At the v2-sregTM level, a (001) slab of GaRuO4 (~8 Å slab cut parallel to {101} of the tetragonal parent structure, with Se occupying the outermost O sites) shows an E_vac − E_F of 5.24 eV. According to DFT (r2SCAN), a sheet of PtTa2S6 (C2/m) (1 layer) has an E_vac − E_F of 5.65 eV. According to HISS, MnCaP2O7 (P-1, No. 2) has a calculated largest spacing between adjacent energy levels near the Fermi level of 6.566 eV, a calculated HOMO-LUMO gap of 6.566 eV and a max. atomic spin moment m_s of 4.498 μB. According to DFT-PBEsol, LaRh6In5 (Cmmm) has an average DOS within approximately ±0.4 eV of the Fermi level of 0.395 states/eV per atom.